Computed values

Within r2SCAN+rVV10, a neutral vacant Y site (Va(Y)) in Al3CuNiPdY3 [P3] (relative to the pure elements, supercell of 27 atoms) is found to have an E_form of 3.6 eV. Within PBEsol, a neutral Na vacancy (site 2 of 3) in Na3VBr6 [C2] (30-atom cell, from the pure elements) is found to have an E_form of 2.8 eV. Within r2SCAN, a neutral vacant N site (Va(N)) (site 1 of 3) in Zr7CN6 [C2/m] (relative to the pure elements, supercell of 42 atoms) is found to have an E_form of 3.5 eV. A neutral vacant C site (Va(C)) (next to 6 Ti) in Al2Ti3Hf2C3 [R-3m] (relative to the pure elements, supercell of 40 atoms) was studied in PBEsol, where its E_form equals 3.2 eV.